DFT results

bare (111) face of copper, reaction [C4H9O3P]H* + Hf(NEtMe)4 → [C4H9O3P]Hf(NEtMe)3* + HNEtMe (Hf(NEtMe)4 = tetrakis(ethylmethylamido)hafnium) at a full inhibitor layer of butylphosphonic acid (bound by BuPO3H2 → PC4H10O3* + ½ H2; 5.4 per nm²), less one molecule per cell,, 1.48 nm² cell, gas at 10 Pa by transition-state theory on rev-vdW-DF2//r²SCAN+rVV10 (remark: not checked against measurements; a chelated product may be lower; a product has no bond to the surface, and might desorb; an unconfirmed saddle; the reference layer relaxed to a lower form; the separated products may be too high; with estimated vibrations) → log10 of the net rate per site in s⁻¹, ignoring competing reactions (150 °C) -21.5, log10 of the net rate per site in s⁻¹, ignoring competing reactions (250 °C) -18.5, log10 of the net rate per site in s⁻¹, ignoring competing reactions (350 °C) -16.5
bare TiN(100) slab, reaction Ru(EtCp)2 → C14H17Ru* + H* (by C-H scission, on the surface's metal atoms; Ru(EtCp)2 = bis(ethylcyclopentadienyl)ruthenium) at a full inhibitor layer of N,N-dimethylaniline (bound by PhNMe2 → C8H10N* + ½ H2; 2.2 per nm²), less one molecule per cell,, 1.78 nm² cell, gas at 10 Pa by transition-state theory on rev-vdW-DF2//r²SCAN+rVV10 (remark: not checked against measurements; a higher saddle may lie on the way; an unconfirmed saddle; assumes that the H is carried off; its electronic state is in doubt; with estimated vibrations) → log10 of the net rate per site in s⁻¹, ignoring competing reactions (150 °C) -16.8, log10 of the net rate per site in s⁻¹, ignoring competing reactions (250 °C) -13.8, log10 of the net rate per site in s⁻¹, ignoring competing reactions (350 °C) -11.7
a-SiO2 slab with 4.1 surface OH per nm², reaction O-[C2H6ClSi]* + MoCl5 → O-MoCl4* + [C2H6ClSi]Cl at a full inhibitor layer of dichlorodimethylsilane (bound by SiMe2Cl2 + H* → SiC2H6Cl* + HCl; 2.8 per nm²), 1.45 nm² cell, gas at 10 Pa by transition-state theory on optB88-vdW//r²SCAN+rVV10 (remark: not checked against measurements; an unconfirmed saddle; one patch of a glass that a learned potential made; the slab has a lower form; with estimated vibrations) → log10 of the net rate per site in s⁻¹, ignoring competing reactions (250 °C) -19.6, log10 of the net rate per site in s⁻¹, ignoring competing reactions (400 °C) -15.7, log10 of the net rate per site in s⁻¹, ignoring competing reactions (550 °C) -13.2
amorphous HfO2 with 6.7 OH per nm², reaction O-H* + HfI4 → O-HfI3* + HI at a full inhibitor layer of ethanol (bound by EtOH + OH* → C2H5O* + H2O; 5.9 per nm²), 1.19 nm² cell, gas at 10 Pa by transition-state theory on HSE06-D3(BJ)//r²SCAN+rVV10 (remark: not checked against measurements; a lower path may exist; an unconfirmed saddle; one patch of a glass that a learned potential made; the separated products may be too high; with estimated vibrations) → log10 of the net rate per site in s⁻¹, ignoring competing reactions (150 °C) 3.6, log10 of the net rate per site in s⁻¹, ignoring competing reactions (250 °C) 2.7, log10 of the net rate per site in s⁻¹, ignoring competing reactions (350 °C) 2.0